Simulation summary

With PBEsol ΔSCF on r²SCAN+rVV10 geometries, we obtain for a surface O atom (bonded to H and Si; accepting an H bond from O, donating an H bond to O; 3.8 Å below the surface's top heavy atom) of amorphous SiO2 with 2.1 OSiMe3 and 2.1 OH per nm² (remark: its lab check passed, but had no case like this; one small patch, and a learned potential made the glass; the surface is metastable, as it has a lower form) a core-level O 1s binding energy (from the vacuum level, calibrated to one measured line) of 538.04 eV and a core-level O 1s binding-energy shift (relative to the substrate's own line) of 0.50 eV.

With r²SCAN ΔSCF on r²SCAN+rVV10 geometries, we obtain for a surface O atom (bonded to 3 Hf; 1.2 Å below the surface's top heavy atom; one of 3 alike) of surface-hydroxylated m-HfO2(-111) (2.3 OH_t and 2.3 OH_br per nm²) (remark: its lab check passed, but had no case like this) a core-level O 1s binding energy (from the vacuum level, calibrated to one measured line) of 535.15 eV, a core-level O 1s binding-energy shift (relative to the substrate's own line) of -0.06 eV, an initial-state part of the O 1s shift (relative to the substrate's own line) of -0.11 eV and a final-state (screening) part of the O 1s shift (relative to the substrate's own line) of 0.05 eV.